{"formula": "Mg₆In₂N", "sg": "P4/mmm", "xc": "r²SCAN", "frequency of the softest optical mode at the Brillouin-zone center [cm⁻¹]": 90, "maximum zone-center phonon frequency without the nonanalytic correction [cm⁻¹]": 517}
{"formula": "NiTeO₃", "sg": "Pnma", "xc": "r2SCAN+U", "frequency of the softest optical mode at the Brillouin-zone center [cm⁻¹]": 100}
{"formula": "GdBiTe3", "sg": "R3m", "xc": "r2SCAN+rVV10", "frequency of the softest optical mode at the Brillouin-zone center [cm⁻¹]": 37}
{"formula": "sulvanite-type Cu3VTe4", "sg": "P-43m", "xc": "r2SCAN+rVV10", "frequency of the softest optical mode at the Brillouin-zone center [cm⁻¹]": 64, "frequency of the highest optical mode at the Γ point (LO–TO splitting included) [cm⁻¹]": 295}
{"formula": "orthorhombic perovskite CaCrO₃", "xc": "r²SCAN", "frequency of the softest optical mode at the Brillouin-zone center [cm⁻¹]": 81}
{"formula": "Be₁₅FeO₁₆", "sg": "Cm", "xc": "r²SCAN", "frequency of the softest optical mode at the Brillouin-zone center [cm⁻¹]": 138}
{"formula": "Sr7Cu16FeO24", "sg": "Cm", "xc": "r2SCAN+U", "frequency of the softest optical mode at the Brillouin-zone center [cm⁻¹]": 64}